{"compound": "wurtzite AlN with In on 33.3% of the cation sites", "system": "(0001) film at -3% biaxial strain, one quasi-random Al32In16N48 cell", "method": "r2SCAN+rVV10", "remark": "this method missed its lab check", "piezoelectric coupling coefficient kt^2 [%]": 2.1}
{"compound": "B-doped wurtzite AlN with B on 8.33% of cation sites", "system": "(0001) film at +3% biaxial strain, one quasi-random Al44B4N48 cell", "method": "r2SCAN+rVV10", "remark": "this method missed its lab check", "piezoelectric coupling coefficient kt^2 [%]": 14.3}
{"compound": "(Zn, Si)-codoped w-AlN with Zn on 8.33% and Si on 8.33% of cation sites", "system": "stress-free, one quasi-random Al40Zn4Si4N48 cell", "method": "PBEsol", "remark": "the same calculation in r2SCAN+rVV10 missed its lab check", "piezoelectric coupling coefficient kt^2 [%]": 6.4}
{"compound": "Y-doped wurtzite AlN with Y on 16.7% of cation sites", "system": "stress-free, one quasi-random Al40Y8N48 cell", "method": "HSE06", "remark": "the same calculation in r2SCAN+rVV10 missed its lab check", "piezoelectric coupling coefficient kt^2 [%]": 10.4}
{"compound": "wurtzite GaN with Nd on 25% of the cation sites", "system": "stress-free, one quasi-random Ga36Nd12N48 cell", "method": "r2SCAN+rVV10", "remark": "not checked against measurements", "piezoelectric coupling coefficient kt^2 [%]": 3.7}
{"compound": "defective WZ GaN ([V_cation] = 4.17% of cation sites, [V_N] = 4.17% of N sites, mutually compensating)", "system": "stress-free, Ga46N46 cell", "method": "LDA", "remark": "not checked against measurements", "piezoelectric coupling coefficient kt^2 [%]": 0.9}
{"compound": "wurtzite GaN doped with Ge (6.25% of cation sites), charge-compensated by cation vacancies (2.08% of cation sites)", "system": "stress-free, one quasi-random Ga44Ge3N48 cell", "method": "LDA", "remark": "not checked against measurements", "piezoelectric coupling coefficient kt^2 [%]": 1.8}
{"compound": "(Li, Ta)-codoped w-AlN with Li on 16.7% and Ta on 16.7% of cation sites", "system": "stress-free, one quasi-random Al32Li8Ta8N48 cell", "method": "LDA", "remark": "the same calculation in r2SCAN+rVV10 missed its lab check; functionals disagree widely", "piezoelectric coupling coefficient kt^2 [%]": 34.5}
{"compound": "wurtzite Zn0.67Mg0.33O with Se on 2.08% of the anion sites", "system": "stress-free, one quasi-random Zn32Mg16O47Se cell", "method": "PBEsol", "remark": "not checked against measurements", "piezoelectric coupling coefficient kt^2 [%]": 11.6}
{"compound": "La-doped wurtzite GaN with La on 16.7% of cation sites", "system": "(0001) film at +3% biaxial strain, one quasi-random Ga40La8N48 cell", "method": "r2SCAN", "remark": "not checked against measurements", "piezoelectric coupling coefficient kt^2 [%]": 4.1}
{"compound": "wurtzite AlN with Ca on 8.33% of the cation sites and Hf on 8.33% of the cation sites", "system": "(0001) film at +2% biaxial strain, one quasi-random Al40Ca4Hf4N48 cell", "method": "r2SCAN+rVV10", "remark": "this method missed its lab check", "piezoelectric coupling coefficient kt^2 [%]": 16.7}
{"compound": "(Mg, Zr)-codoped w-AlN with Mg on 12.5% and Zr on 12.5% of cation sites", "system": "stress-free, one quasi-random Al36Mg6Zr6N48 cell", "method": "PBEsol", "remark": "the same calculation in r2SCAN+rVV10 missed its lab check", "piezoelectric coupling coefficient kt^2 [%]": 19.7}
{"compound": "wurtzite AlN with Ca on 16.7% of the cation sites and Ti on 16.7% of the cation sites", "system": "(0001) film at +1% biaxial strain, one quasi-random Al32Ca8Ti8N48 cell", "method": "r2SCAN+rVV10", "remark": "this method missed its lab check", "piezoelectric coupling coefficient kt^2 [%]": 10.1}
{"compound": "(Be, Zr)-codoped w-GaN with Be on 8.33% and Zr on 8.33% of cation sites", "system": "stress-free, one quasi-random Ga40Be4Zr4N48 cell", "method": "LDA", "remark": "not checked against measurements", "piezoelectric coupling coefficient kt^2 [%]": 3.0}
{"compound": "Na-doped wurtzite Zn0.67Mg0.33O with 4.17% cation substitution and compensating O vacancies on 2.08% of O sites", "system": "stress-free, one quasi-random Zn30Mg16Na2O47 cell", "method": "LDA", "remark": "not checked against measurements", "piezoelectric coupling coefficient kt^2 [%]": 14.9}
{"compound": "Be-doped wurtzite Al0.75Sc0.25N with 18.8% cation substitution and compensating N vacancies on 6.25% of N sites", "system": "stress-free, one quasi-random Al27Sc12Be9N45 cell", "method": "r2SCAN+rVV10", "remark": "this method missed its lab check", "piezoelectric coupling coefficient kt^2 [%]": 22.5}
{"compound": "wurtzite AlN doped with In (25% of all cation sites), with the dopants restricted to alternating c-planes", "system": "stress-free, Al36In12N48 cell", "method": "PBEsol", "remark": "the same calculation in r2SCAN+rVV10 missed its lab check", "piezoelectric coupling coefficient kt^2 [%]": 4.5}
{"compound": "La-doped wurtzite Al0.67Sc0.33N with La on 8.33% of cation sites", "system": "stress-free, one quasi-random Al28Sc16La4N48 cell", "method": "r2SCAN", "remark": "the same calculation in r2SCAN+rVV10 missed its lab check", "piezoelectric coupling coefficient kt^2 [%]": 15.9}
{"compound": "wurtzite Zn0.67Mg0.33O doped with Ge (2.08% of cation sites), charge-compensated by cation vacancies (2.08% of cation sites)", "system": "stress-free, one quasi-random Zn30Mg16GeO48 cell", "method": "PBEsol", "remark": "not checked against measurements", "piezoelectric coupling coefficient kt^2 [%]": 11.4}
{"compound": "(Sr, Si)-codoped w-AlN with Sr on 8.33% and Si on 8.33% of cation sites", "system": "stress-free, one quasi-random Al40Sr4Si4N48 cell", "method": "PBEsol", "remark": "the same calculation in r2SCAN+rVV10 missed its lab check", "piezoelectric coupling coefficient kt^2 [%]": 5.4}
{"compound": "(Zn, Hf)-codoped w-Al0.67Sc0.33N with Zn on 4.17% and Hf on 4.17% of cation sites", "system": "stress-free, one quasi-random Al28Sc16Hf2Zn2N48 cell", "method": "PBEsol", "remark": "the same calculation in r2SCAN+rVV10 missed its lab check", "piezoelectric coupling coefficient kt^2 [%]": 28.3}
{"compound": "wurtzite AlN with Ga on 8.33% of the cation sites and Gd on 8.33% of the cation sites", "system": "stress-free, one quasi-random Al40Ga4Gd4N48 cell", "method": "r2SCAN", "remark": "the same calculation in r2SCAN+rVV10 missed its lab check", "piezoelectric coupling coefficient kt^2 [%]": 6.3}
{"compound": "wurtzite AlN with Lu on 16.7% of the cation sites", "system": "(0001) film at 0% biaxial strain, one quasi-random Al40Lu8N48 cell", "method": "PBEsol", "remark": "the same calculation in r2SCAN+rVV10 missed its lab check", "piezoelectric coupling coefficient kt^2 [%]": 12.2}
{"compound": "wurtzite ZnO with Ca on 8.33% of the cation sites", "system": "(0001) film at -2% biaxial strain, one quasi-random Zn44Ca4O48 cell", "method": "PBEsol", "remark": "not checked against measurements", "piezoelectric coupling coefficient kt^2 [%]": 5.3}